Simulation summary

According to MACE-MPA-0 (machine-learned potential), a Zn<sub>Mg</sub>[0] center (4-fold site) in ordered Mg<sub>1.5</sub>Zn<sub>0.5</sub>SnO<sub>4</sub> (Imm2) (28-atom cell, μ<sub>i</sub> = μ<sub>i</sub>(pure element)) has an energy of formation of 2.51 eV. According to BEEF-vdW, a neutral Y vacancy (12-fold site) in Y5Zn2Bi (I4/mcm) (32-atom cell, from the pure elements) (remark: doubtful: it includes the strain energy of another functional's geometry) has an energy of formation of 1.96 eV. At the r2SCAN+D3(BJ) level, a S<sub>Se</sub>[0] center (site 1 of 5) in ordered In<sub>0.5</sub>Ga<sub>0.5</sub>S<sub>0.375</sub>Se<sub>0.625</sub> (P3m1) (48-atom cell, μ<sub>i</sub> = μ<sub>i</sub>(pure element)) shows an energy of formation of -0.31 eV. At the SevenNet-0 (machine-learned potential) level, a H<sub>i</sub>[0] center in Ti<sub>3</sub>WMo<sub>2</sub>B<sub>4</sub> (Amm2) (30-atom cell, μ<sub>i</sub> = μ<sub>i</sub>(pure element)) shows an energy of formation of -0.03 eV. According to MACE-MPA-0 (machine-learned potential), an Al<sub>Ag</sub>[0] center (next to 5 Ag, 5 Al and 2 Y) in YAg<sub>7</sub>Al<sub>5</sub> (C2) (26-atom cell, μ<sub>i</sub> = μ<sub>i</sub>(pure element)) has an energy of formation of 0.19 eV. According to HSE06, a neutral Si-on-Ag antisite (site 2 of 4) in CaAg4Al8Si (P4mm) (28-atom cell, from the pure elements) (remark: doubtful: it includes the strain energy of another functional's geometry) has an energy of formation of 0.15 eV. At the PBEsol level, a Ga<sub>Al</sub>[0] center in ordered In<sub>0.4</sub>Ga<sub>0.2</sub>Al<sub>0.4</sub>N (I-4m2) (50-atom cell, μ<sub>i</sub> = μ<sub>i</sub>(pure element)) shows an energy of formation of 1.71 eV. According to HSE06, a V<sub>As</sub>[0] center in ordered BaAgAs<sub>0.5</sub>Sb<sub>0.5</sub> (P-6m2) (24-atom cell, μ<sub>i</sub> = μ<sub>i</sub>(pure element)) (remark: doubtful: it includes the strain energy of another functional's geometry) has an energy of formation of 3.35 eV. At the PBEsol level, a Ta<sub>W</sub>[0] center (next to 3 Mo and 5 W) in TaW<sub>4</sub>Mo (P-3m1) (36-atom cell, μ<sub>i</sub> = μ<sub>i</sub>(pure element)) (remark: doubtful) shows an energy of formation of -0.37 eV. According to LDA, a H<sub>i</sub>[0] center in ZrTi<sub>2</sub>N<sub>3</sub> (P-3m1) (48-atom cell, μ<sub>i</sub> = μ<sub>i</sub>(pure element)) (remark: doubtful: it includes the strain energy of another functional's geometry) has an energy of formation of 1.39 eV. At the PBEsol level, an Au<sub>Cu</sub>[0] center (4-fold site) in Ba<sub>2</sub>AuCu<sub>3</sub>As<sub>4</sub> (P-4m2) (40-atom cell, μ<sub>i</sub> = μ<sub>i</sub>(pure element)) shows an energy of formation of -0.06 eV. According to SevenNet-0 (machine-learned potential), a V<sub>Ga</sub>[0] center (site 4 of 4) in In<sub>3</sub>Ga<sub>4</sub>PAs<sub>6</sub> (P1) (28-atom cell, μ<sub>i</sub> = μ<sub>i</sub>(pure element)) has an energy of formation of 1.94 eV. At the PBEsol level, a Vac<sub>C</sub>[0] center in TiVInC (P6<sub>3</sub>mc) (32-atom cell, μ<sub>i</sub> = μ<sub>i</sub>(pure element)) shows an energy of formation of 3.43 eV. According to r2SCAN+D3(BJ)-ATM, a Cu<sub>i</sub>[0] center in Ba<sub>3</sub>WO<sub>5</sub>Cl<sub>2</sub> (P2<sub>1</sub>/m) (44-atom cell, μ<sub>i</sub> = μ<sub>i</sub>(pure element)) (remark: doubtful: it includes the strain energy of another functional's geometry) has an energy of formation of 3.55 eV. At the HSE06 level, a neutral Hf vacancy in Hf2MnIr (Fm-3m) (32-atom cell, from the pure elements) (remark: doubtful: it includes the strain energy of another functional's geometry) shows an energy of formation of 5.05 eV. At the PBEsol level, a B<sub>i</sub>[0] center in Hf<sub>3</sub>C<sub>2</sub>Si (P6<sub>3</sub>/mmc) (36-atom cell, μ<sub>i</sub> = μ<sub>i</sub>(pure element)) shows an energy of formation of -0.22 eV. At the HSE06+D3(BJ) level, a V<sub>Se</sub>[0] center (site 5 of 5) in Hf<sub>3</sub>Sn<sub>2</sub>Se<sub>5</sub>Te<sub>5</sub> (P1) (30-atom cell, μ<sub>i</sub> = μ<sub>i</sub>(pure element)) (remark: doubtful: it includes the strain energy of another functional's geometry) shows an energy of formation of 3.97 eV. At the MS0 level, a neutral Si vacancy (site 5 of 7) in Si15C (Cmm2) (32-atom cell, Si-rich) (remark: doubtful: it includes the strain energy of another functional's geometry) shows an energy of formation of 3.68 eV. According to MS0, a V<sub>As</sub>[0] center in ZrNbCAs (P-3m1) (32-atom cell, μ<sub>i</sub> = μ<sub>i</sub>(pure element)) (remark: doubtful: it includes the strain energy of another functional's geometry) has an energy of formation of 2.92 eV. At the r2SCAN+SOC level, a neutral V vacancy (site 4 of 7) in V15W (Cmmm) (32-atom cell, W-rich) shows an energy of formation of 2.89 eV. According to SevenNet-0 (machine-learned potential), a V<sub>O</sub>[0] center (site 4 of 8) in ordered Mg<sub>0.5</sub>Cd<sub>0.125</sub>Zn<sub>0.375</sub>O (P1) (32-atom cell, μ<sub>i</sub> = μ<sub>i</sub>(pure element)) has an energy of formation of 3.76 eV. At the LDA level, a V<sub>Al</sub>[0] center in Cu<sub>5</sub>AlP (P4/mmm) (28-atom cell, μ<sub>i</sub> = μ<sub>i</sub>(pure element)) (remark: doubtful: it includes the strain energy of another functional's geometry) shows an energy of formation of 2.34 eV. According to r²SCAN, a V<sub>Se</sub>[0] center (next to 1 Ac, 2 Bi and 3 Na) in Na<sub>2</sub>AcBiSe<sub>4</sub> (P2/m) (32-atom cell, μ<sub>i</sub> = μ<sub>i</sub>(pure element)) has an energy of formation of 2.77 eV. According to r²SCAN, a Sn<sub>In</sub>[0] center (site 5 of 5) in In<sub>12</sub>GaSn<sub>3</sub> (P4/mmm) (32-atom cell, μ<sub>i</sub> = μ<sub>i</sub>(pure element)) has an energy of formation of 0.20 eV. According to HSE06, a neutral Ga vacancy (site 2 of 3) in InGa3Sb4 (Pm) (32-atom cell, from the pure elements) (remark: doubtful: it includes the strain energy of another functional's geometry) has an energy of formation of 2.99 eV. At the HSE06 level, a Mg<sub>i</sub>[0] center in MgAg<sub>5</sub>Zn (P4/mmm) (28-atom cell, μ<sub>i</sub> = μ<sub>i</sub>(pure element)) (remark: doubtful: it includes the strain energy of another functional's geometry) shows an energy of formation of -0.67 eV. According to r²SCAN, a neutral O interstitial in BaMg2Sb2 (C2/c) (40-atom cell, from the pure elements) has an energy of formation of -2.62 eV. At the r2SCAN+SOC level, a Si<sub>Sn</sub>[0] center in ordered Sn<sub>0.1</sub>Ge<sub>0.2</sub>Si<sub>0.7</sub> (Imm2) (50-atom cell, μ<sub>i</sub> = μ<sub>i</sub>(pure element)) (remark: doubtful: it includes the strain energy of another functional's geometry) shows an energy of formation of -0.44 eV. According to r²SCAN, a V<sub>Ge</sub>[0] center (next to 3 Mo, 5 Si and 2 W) in WMo<sub>2</sub>Ge<sub>3</sub>Si<sub>3</sub> (Cm) (27-atom cell, μ<sub>i</sub> = μ<sub>i</sub>(pure element)) has an energy of formation of 2.37 eV. At the r2SCAN+rVV10 level, a V<sub>S</sub>[0] center in ordered CuIn<sub>0.5</sub>Al<sub>0.5</sub>S<sub>0.5</sub>Se<sub>1.5</sub> (P1) (40-atom cell, μ<sub>i</sub> = μ<sub>i</sub>(pure element)) (remark: doubtful: it includes the strain energy of another functional's geometry) shows an energy of formation of 3.38 eV. According to PBEsol, a Co<sub>B</sub>[0] center in MgCoB (P4/nmm) (24-atom cell, μ<sub>i</sub> = μ<sub>i</sub>(pure element)) has an energy of formation of 2.56 eV. According to PBEsol, a V<sub>La</sub>[0] center in Mg<sub>5</sub>LaAg<sub>4</sub> (P4/mmm) (40-atom cell, μ<sub>i</sub> = μ<sub>i</sub>(pure element)) has an energy of formation of 1.20 eV.